r²SCAN gives a (010) slab of SrCaSn₂O₆ (space group Pmn2₁, orthorhombic) (top layer 2 O, then SrO, from the bulk band edges) an electron affinity χ of 3.79 eV.

HSE predicts that the (001) surface of MgFeSi2O6 (space group C2/c) (ending in O over O, O and Si, from the bulk band edges) has an electron affinity χ of 1.89 eV.

HSE predicts that a (011) slab of Sr₂InIrO₆ (space group P2₁/c, monoclinic) (top layer 2 In, then O, from the bulk band edges) has an electron affinity χ of 3.94 eV.

r²SCAN predicts that a (211̄) slab of Gd₁₁Y₅O₂₄ (space group C2, monoclinic) (top layer 3 O, then 3 O, 3 O, 3 O and 6 Gd, from the bulk band edges) has an electron affinity χ of 1.78 eV.

HSE gives the (0001) surface of HfSe2 (space group R-3m) (ending in Se over Hf, from the bulk band edges) an electron affinity χ of 5.02 eV.

HSE gives a (100) slab of CsPbPSe₄ (space group Pnma, orthorhombic) (top layer Cs, then Se, from the bulk band edges) an electron affinity χ of 1.69 eV.

r²SCAN+rVV10 predicts that the (10-1) surface of SO3 (space group P21/c) (ending in O over S, from the bulk band edges) has an electron affinity χ of 3.59 eV.

HSE gives a (001) slab of samsonite (Ag₄MnSb₂S₆) (top layer S, then Sb, from the bulk band edges) an electron affinity χ of 3.82 eV.

r²SCAN predicts that the (100) surface of Gd2B4O9 (space group P-1) (ending in half a plane of B over O, from the bulk band edges) has an electron affinity χ of 1.89 eV.

HSE gives the (131) surface of CaPdPt2O6 (space group Cmmm) (ending in O over CaPtO2, from the bulk band edges) an electron affinity χ of 4.50 eV.

r²SCAN gives a (101) slab of CaAgSb (space group Pnma, orthorhombic) (top layer Sb, then Ca, from the bulk band edges) an electron affinity χ of 2.83 eV.

r²SCAN predicts that a (101) slab of Sc₂MoO₆ (space group P4₂/mnm, tetragonal) (top layer ScO, then O, from the bulk band edges) has an electron affinity χ of 4.95 eV.

HSE predicts that a (210) slab of cubic CaTiO₃ (top layer half a layer of CaO, then TiO₂, from the bulk band edges) has an electron affinity χ of 3.43 eV.

r²SCAN predicts that a (101̄0) slab of Ni2In-type BaH₂ (top layer half a layer of H, then BaH, from the bulk band edges) has an electron affinity χ of 1.77 eV.

HSE gives a (101̄1) slab of Cu₃VTe₃S (space group R3m, rhombohedral) (top layer half a layer of Cu, then Te, from the bulk band edges) an electron affinity χ of 3.47 eV.

r²SCAN+U predicts that a (0001) slab of MnWO₃ (space group R3̄, rhombohedral) (top layer Mn, then 3 O, from the bulk band edges) has an electron affinity χ of 2.34 eV.